Calculated properties

| Crystal | Space group | Functional | Remark | Result |
|---|---|---|---|---|
| ReAg$_{3}$I$_{2}$Br$_{6}$ | C2/m | r2SCAN meta-GGA | - | mean spins with what they induce (Re) 2 μB |
| MgMnSe$_{2}$O$_{8}$ | I$\bar{4}$m2 | r2SCAN+U | - | mean spins with what they induce (Mn) 5 μB |
| Cr2GeC | R-3m | r2SCAN meta-GGA | With all its spins parallel, the crystal lies 30 meV per spin above this order in r2SCAN, which is far more than in the model. So its spins don't follow the model, and none of these values can be relied on | mean spins with what they induce (Cr) 2.22 μB |
| SrInIrO6 | P-31c | r2SCAN meta-GGA | - | mean spins with what they induce (Ir) 1.97 μB |